Computed values

Q: What does r²SCAN+rVV10 give for C11H16O5 (space group P-1, #2)?
A: The effective hole mass along a direction 2° from the a axis is 4.9 mₑ.

Task: estimate the r²SCAN+U result for BaFe2Nb4O14 (space group P-1).
Answer: effective hole mass along a direction 6° from the a axis 9.6 mₑ, hole eff. mass (13° from c) 12 mₑ and hole mass 9° off the (010) normal 22 mₑ

Q: What does r²SCAN+U+rVV10 give for Br5 K2 Li1 Mn1 (space group Cmc21, #36)?
A: The hole effective mass along a is 1.6 mₑ, the effective hole mass along the crystallographic c axis is 24 mₑ and the hole effective mass along the b axis is 33 mₑ.

Q: What does r²SCAN+rVV10 give for Np1 S8 Sm3 Tl3 (space group R-3m, #166)?
A: The hole effective mass mh* in the (001) plane is 0.65 mₑ and the effective hole mass along the crystallographic c axis is 0.25 mₑ.

Q: What does r²SCAN+rVV10 give for C3H9Cl4SSb (space group C2/c)?
A: The hole effective mass along the b axis is 1.1 mₑ, the hole effective mass along a is 1.2 mₑ and the effective hole mass along the crystallographic c axis is 38 mₑ.

Task: estimate the r²SCAN+U result for Fe2Mo2O7(SeO3)2·H2O (space group C2/c).
Answer: effective hole mass along a direction 3° from the a axis 22 mₑ and hole effective mass perpendicular to that direction 12 mₑ

Q: What does r²SCAN give for NaInHfF6 (space group P-31c)?
A: The hole effective mass mh* in the (001) plane is 5.4 mₑ and the effective hole mass along the crystallographic c axis is 1.9 mₑ.

Task: estimate the r²SCAN+U result for FeCrV4O12 (space group C2).
Answer: hole mass 9° off the ab-plane normal 5.3 mₑ, effective hole mass along a direction 9° from the a axis 19 mₑ and hole effective mass along the b axis 23 mₑ